First-principles data

formula & case & method & remark & oxygen 1s ionisation energy referred to the adsorbate-free surface's vacuum level after calibration against a single measured line [eV] & O 1s core-level shift with respect to the substrate line [eV] \\
\hline
fluorinated m-HfO$_2$(001) with 7.6 bridging F/nm² & O atom (bonded to H and C, and to Hf of the surface; donating an H bond to O) of intact adsorbed MeOH, coverage 0.95 per nm² & PBEsol ΔSCF on r2SCAN+rVV10 geometries & its lab check passed, but had no case like this; one of several forms of this termination; the surface is metastable, as it has a lower form & 539.38 & 2.86 \\
α-quartz SiO2(0001) with 9.7 geminal silanols per nm² & surface O atom (bonded to Si, and to O of the adsorbate; 1.8 Å below the adsorbate-free surface's top heavy atom) beside adsorbed atomic O, coverage 0.70 per nm² & PBEsol ΔSCF on r2SCAN+rVV10 geometries & its lab check passed, but had no case like this; at best metastable, as a reacted form is lower; a bond of the surface opens; less sure, as electrons probably drifted into a level that the hole pulls down & 539.00 & 1.02 \\